Hf3Te2Se4 (P31m, No. 157), temperature: 300, carriers: electrons, doping: 19
functional: r²SCAN
n-type power factor anisotropy at 300 K (AMSET, best-axis peak over worst-axis value at the same doping): 13.6
ZT at optimal n-type doping (T = 300 K, assumed κL): 0.76
electron deformation potential: 2.6 eV
ε∞ (AMSET input): 11.7